DFT results

r2SCAN+rVV10 run on bare TiN(100), reaction Mo(NtBu)2(NMe2)2 → Mo(NtBu)2(NMe2)* + NMe2* (Mo(NtBu)2(NMe2)2 = bis(tert-butylimido)bis(dimethylamido)molybdenum), 1.78 nm² cell finished: Mo–N separation at the saddle point for the bond that breaks = 3.70 angstrom, TS imaginary frequency (lower bound) = 175 1/cm, ZPE(TS) − ZPE(separated reactants) = 0.02 eV
r2SCAN+rVV10 run on amorphous Si3N4 with 4.3 NH2 and 4.3 NH per nm², reaction Mo(CO)6 → Mo(CO)5* + CO, 1.16 nm² cell (remark: one patch of a glass that a learned potential made; the slab has a lower form) finished: d_TS(Mo–N) of the bond formed in the reaction = 2.89 angstrom, Mo–C separation at the saddle point for the bond that breaks = 2.66 angstrom, TS imaginary frequency (lower bound) = 131 1/cm, ZPE(TS) − ZPE(separated reactants) = -0.01 eV